{"formula": "Zr4C3N", "sg": "Pm-3m", "case": "O substituting for C, 1 in 12", "xc": "PBE", "density of electronic states g(E) within roughly 0.4 eV on either side of the Fermi level [states/eV per atom]": 0.216}
{"formula": "θ-Al2Cu", "sg": "I4/mcm", "case": "(100) surface, 5.9 Å film", "xc": "LDA", "average nearest-neighbor distance [Å]": 2.455, "geometric slab thickness excluding atomic radii [Å]": 4.741, "closest atom–atom distance [Å]": 2.373}
{"formula": "B1 CsH", "xc": "PBEsol", "⟨ε_∞⟩": 3.295, "direction-averaged n(0)": 1.815, "birefringence (n_e − n_o)": 0.000, "observed": "refractive index = 1.28 (at 589 nm)"}
{"formula": "Nb4CN3", "sg": "No. 221", "xc": "WC", "density of electronic states g(E) within roughly 0.4 eV on either side of the Fermi level [states/eV per atom]": 0.464}
{"formula": "PtHg2GaPb2", "sg": "R-3m", "case": "(11-20) surface, 9.5 Å film", "xc": "PBE", "average nearest-neighbor distance [Å]": 2.861, "geometric slab thickness excluding atomic radii [Å]": 7.305, "closest atom–atom distance [Å]": 2.792}
{"formula": "Fe6Co5Ni", "sg": "No. 47", "case": "Zn atom occupying a Co lattice site (site 3 of 3), 20% Zn-doped", "xc": "PBEsol", "density of electronic states g(E) within roughly 0.4 eV on either side of the Fermi level [states/eV per atom]": 0.967, "spin polarization near E_F [%]": -65.45, "net μ_spin per cell [μ_B]": 23.8, "max. atomic spin moment m_s [μ_B]": 2.751}
{"formula": "L12 FeNi3", "sg": "No. 221", "xc": "r2SCAN", "remark": "doubtful: the cell and its end members may not have kept one structure", "mixing enthalpy (reference states: Ni and Fe, both in space group Fm-3m) [meV/atom]": -314.9}
{"formula": "Ti3NbC4", "sg": "No. 221", "xc": "PBEsol", "K_0 [GPa]": 283}
{"formula": "half-Heusler TiPtSn", "case": "neutral Pt-on-Ti antisite, 24-atom supercell", "xc": "PBEsol", "average outward breathing displacement of the defect's nearest neighbours [Å]": 0.049, "largest host-atom relaxation distance [Å]": 0.049}
{"formula": "orthorhombic PtSi", "sg": "Pnma", "case": "(010) surface, 10.8 Å film", "xc": "PBEsol", "surface energy per unit area [J/m²]": 1.70}
{"formula": "SrSO3(010) surface", "sg": "No. 11", "case": "15.7 Å thin film", "xc": "r2SCAN", "electron affinity χ [eV]": 1.47}
{"formula": "Y2ScGaN4", "sg": "No. 12", "xc": "PBEsol", "mean atomic volume [Å³ per atom]": 12.5}
{"formula": "Sr2HfZrO6(100) surface", "sg": "No. 87", "case": "5.7 Å thin film", "xc": "optB88-vdW", "ionization potential [eV]": 5.21}
{"formula": "Ba2ZrPbO6", "sg": "No. 225", "case": "La atom occupying a Ba lattice site, sublattice concentration 1/8", "xc": "PBEsol", "remark": "doubtful: the moment doesn't fit the electron count, so bands are partly filled on this k-mesh", "computed largest spacing between adjacent energy levels near the Fermi level [eV]": 2.110, "computed E_LUMO − E_HOMO [eV]": 0.000}
{"formula": "CuSnO2", "sg": "P4mm", "xc": "PBE+D3(BJ)", "remark": "doubtful", "c-axis lattice parameter [Å]": 4.060, "average interlayer distance d [Å]": 4.060}
{"formula": "SnCO4(100) surface", "sg": "No. 82", "case": "7.3 Å thin film", "xc": "PBE", "ionization potential [eV]": 7.97}
{"formula": "MgLuYAl(110) surface", "sg": "No. 216", "case": "7.6 Å thin film", "xc": "PBEsol", "WF [eV]": 3.84}
{"formula": "Ta2NbC3", "sg": "Immm", "case": "(010) surface, 4.5 Å film", "xc": "LDA", "remark": "doubtful: it includes the strain energy of another functional's geometry", "surface energy per unit area [J/m²]": 2.21}
{"formula": "rhombohedral NiSe(11-20) surface", "case": "9.8 Å thin film", "xc": "PBE", "WF [eV]": 4.95}
{"formula": "NaScSi2O6", "sg": "C2/c", "case": "(001) surface, 7.7 Å film", "xc": "PBEsol", "average nearest-neighbor distance [Å]": 1.714, "geometric slab thickness excluding atomic radii [Å]": 7.540, "closest atom–atom distance [Å]": 1.562}
{"formula": "Ni4AuCuSn2", "sg": "No. 166", "case": "neutral Au-on-Ni antisite (next to 1 Au, 3 Cu, 6 Ni and 4 Sn), 32-atom cell, μ_i = μ_i(pure element)", "xc": "r2SCAN+rVV10", "defect formation energy [eV]": 0.76}
{"formula": "Pb3S2Se", "sg": "No. 164", "xc": "PBEsol", "G_VRH [GPa]": 31.93, "Young's modulus (Voigt–Reuss–Hill average) [GPa]": 80.87, "C11 [GPa]": 98.42, "C12 [GPa]": 29.99, "C13 [GPa]": 45.01}
{"formula": "Ga3Al3As3Bi2Sb(010) surface", "sg": "No. 8", "case": "6.4 Å thin film", "xc": "PBE", "electron affinity χ [eV]": 4.59}
{"formula": "BiSb3S3Te3", "sg": "No. 8", "case": "2D sheet, layer number N = 1", "xc": "HSE06@PBE", "computed band gap [eV]": 1.22}